Calculated properties

Compound	Space group	System	Method	Result
Y₄PtGa₃	#44	-	DFT-HSE06	heat of formation -0.9 eV per atom
Mn₆Te₅S	#146	under uniaxial strain of -0.8% in the [112̄0] direction	DFT-PBEsol	mean atomic volume 20 A^3/atom
CsUCuSe₃	#63	+1.5% equibiaxial strain in (100)	DFT-PBEsol	electronic DOS in a window of about ±0.4 eV centered on the Fermi energy 1.008 states/eV per atom; spin polarization ratio near the Fermi energy 98.55 %; largest atomic spin magnetic moment 1.901 μ_B; strain energy Es 2.896 meV per atom; average in-plane stress (σxx + σyy)/2 (tensile > 0) 1.108 GPa
ordered Ge₀.₅Si₀.₅O₂	#65	-	DFT-HSE06	crystallographic density Dx 5.369 g/cc; mean distance to the closest neighbouring atom 1.800 Å; lattice constant a 6.039 Å; unit cell dimension b 6.107 Å; lattice parameter c 2.763 Å; average Ge-site bond length (6 nearest neighbors) 1.870 Å
TiTaFeCo	#216	-2% equibiaxial strain in (001)	MACE-MPA-0 (machine-learned potential)	strain energy Es 6.525 meV per atom; average in-plane stress (σxx + σyy)/2 (tensile > 0) -3.667 GPa
NbGeO₄	#65	+2% biaxial strain in (001), no Poisson relaxation	BEEF-vdW	electronic DOS in a window of about ±0.2 eV centered on the Fermi energy 0.271 states/eV per atom; strain energy Es 11.59 meV per atom; average in-plane stress (σxx + σyy)/2 (tensile > 0) 8.499 GPa
HfZrMoSe₆	#146	-	TPSS	net spin moment 0.2 Bohr magnetons per atom
Y₂FeCoGe₄	#5	+0.75% equibiaxial strain in (001)	DFT-r2SCAN	lattice constant a 9.308 Å; unit cell dimension b 16.59 Å; lattice parameter c 5.812 Å; crystallographic density Dx 6.816 g/cc; mean distance to the closest neighbouring atom 2.486 Å; shortest center-to-vertex distance in the Fe coordination polyhedron 2.247 Å